crystal; symmetry; system; method; remark; result
4H-SiC; -; Be atom occupying a C lattice site, quasi-cubic C site, spin moment 2 μB in charge state 0 and 1 μB in charge state -1; HISS + one-dimensional multiphonon theory with HSE06 coupling; "the same atoms are lower as another defect; the spin is unsure; from an extrapolated curve; other routes probably dominate; such values missed their lab check badly, and real capture can be far faster"; "direct NMP electron capture cross section, 300 K, charge state 0 2.5e-21 cm²; direct multiphonon-emission cross section for valence-band hole capture at room temperature, q = -1 6.5e-21 cm²"
HfO2; Pca21, #29; Ta atom occupying a Hf lattice site, total magnetization (μB): 2 for q = -1, 1 for q = -2; HSE06 + one-dimensional multiphonon theory; "one charge is never the lowest (negative U); from an extrapolated curve; such values missed their lab check badly, and real capture can be far faster"; "direct NMP electron capture cross section, 300 K, charge state -1 2.6e-23 cm²; direct NMP electron capture cross section, 450 K, charge state -1 7.6e-21 cm²; electron trapping coefficient at room temperature via direct multiphonon emission, trap charge state -1 prior to capture 2.2e-16 cm³/s; thermal activation energy of σn near 300 K, electron capture at q = -1 0.43 eV"
GaN; -; vacancy–H defect pair (V_N–H_i), total magnetization (μB): 0 for q = +2, 1 for q = +1; r²SCAN + one-dimensional multiphonon theory with HSE06 coupling; "one charge is never the lowest (negative U); one vibration describes it poorly; such values missed their lab check badly, and real capture can be far faster"; direct multiphonon-emission cross section for valence-band hole capture at room temperature, q = +1 9.8e-20 cm²